DFT results

PW6B95-D3(BJ)//ωB97X-D3(BJ) gives gas-phase ligand exchange between SiBr4 and AlH3 to form SiHBr3 and AlH2Br (remark: not checked against measurements) a reaction enthalpy at 298 K of -81.8 kJ/mol.

CCSD(T)//PBE0-D3(BJ) predicts that the gas-phase reaction Zr(iPr)(NMe2)3 → ZrH(NMe2)3 + propene (remark: not checked against measurements) has a reaction enthalpy at 298 K of 96.4 kJ/mol.